| compound | symmetry | case | method | remark | result | expt. |
|---|---|---|---|---|---|---|
| tetragonal Ta₃Au | P4/mmm | - | BEEF-vdW | - | ΔE_f 0.01 eV per atom | - |
| monoclinic MgCdZnHgSe₄ | Pm | superlattice period 2 + 2 | PBEsol | - | average volume per atom 26.3 A^3/atom | - |
| orthorhombic MgCdHg₂Se₄ | Pmm2 | - | HSE06 | - | calculated band gap E_g 0.94 eV | - |
| tetragonal BaSrZn₂Si₂ | P4mm | - | r2SCAN+rVV10 | - | density of states N(E) averaged over approximately E_F ± 0.4 eV 0.148 states/eV per atom | - |
| Li2AuSb | F-43m | - | LAK | doubtful: it includes the strain energy of another functional's geometry | ΔE_f -0.50 eV per atom | - |
| rhombohedral Ni₆SnSb | R3̄m | superlattice period 2 + 2 | r²SCAN | - | calculated band gap E_g 0.00 eV | - |
| α-Ti | P63/mmc | - | PBEsol+DMFT | - | calculated band gap E_g 0.00 eV | band gap 0 eV (a metal, no gap) |
| YPtSiGe | Amm2 | 1 + 1 superlattice | PET-OMAD-S (machine-learned potential) | - | elastic Debye temperature θ_D 259.6 K | - |